Simulation summary

| formula | symmetry | case | experiment | method | remark | result |
|---|---|---|---|---|---|---|
| Sc2Sb2SeS3Te2 | - | sheet | - | PBEsol | without LO-TO splitting | highest optical phonon frequency at Γ 307 cm-1 |
| CoPd | C2/m | under biaxial strain of +0.5% in the (100) plane | - | MEAM (force field) | - | energy relative to the unstrained structure 1.049 meV per atom; average in-plane normal stress (+ tensile, − compressive) 2.560 GPa |
| fluorite calcium fluoride | - | under biaxial strain of +1% in the (001) plane | - | PBE | - | softest optical mode frequency at q = 0 (negative if unstable) 219.6 cm-1 |
| Cd3HgS4 | P3m1 | - | - | Stillinger-Weber (force field) | - | cell volume per atom 24.9 A^3/atom |
| Ge2SeTe | R-3m | - | - | PBEsol | - | lattice constant a 4.054 angstrom; unit-cell parameter c 19.79 angstrom; D_calc 6.223 g cm⁻³; mean nearest-neighbour distance 2.833 angstrom |
| ZnCd2 | I4/mcm | - | - | PET-OMAD-S (machine-learned potential) | - | bulk modulus K 64 GPa |
| anatase (titania) | - | - | - | PBEsol | - | energy per atom referenced to the P6422 structure -126.1 meV per atom |
| ilmenite-type ZnTiO3 | R-3 | +0.8% uniaxial strain along [11-20] | - | PBE | - | energy relative to the unstrained structure 0.349 meV per atom; uniaxial stress (+ tensile, − compressive) 1.506 GPa |
| Cd3SSe2 | I4/mmm | - | - | PET-OMat-S (machine-learned potential) | - | formation enthalpy -0.48 eV/atom |
| ScAlN2 | P4/mmm | under biaxial strain of +0.8% in the (100) plane | - | GW (G0W0 from PBEsol) | - | calculated minimum vertical band gap 1.742 eV |
| BiTiO3 | R3m | - | - | MACE-MPA-0 (machine-learned potential) | - | cell volume per atom 13.1 A^3/atom |
| SnGeSi2O8 | Pmmm | +2.4% uniaxial strain along [010] | - | MACE-MPA-0+D3(BJ) (machine-learned potential) | - | energy relative to the unstrained structure 7.418 meV per atom; uniaxial stress (+ tensile, − compressive) 10.06 GPa |
| GaP | P63/mmc | - | GaP (F-43m): density = 4.13 g/cm³ (theoretical density) | rVV10 | - | D_calc 3.307 g cm⁻³; mean nearest-neighbour distance 2.269 angstrom; lattice constant a 3.929 angstrom; unit-cell parameter c 7.562 angstrom; ⟨d⟩ from the Ga site to its 3 NNs 2.269 angstrom |
| Na2TaNbO6 | P4/mmm | - | - | HSE06@PBE | - | calculated band-gap energy 3.58 eV |
| GeSi4 | R3m | under biaxial strain of -0.75% in the (0001) plane | - | PBEsol | - | cell volume per atom 20.3 A^3/atom |
| ZrSi2 | Cmcm | +3.6% biaxial strain in the (001) plane | - | r2SCAN+rVV10 | - | D(E) averaged from about 0.2 eV below to about 0.2 eV above EF 0.266 states/eV per atom |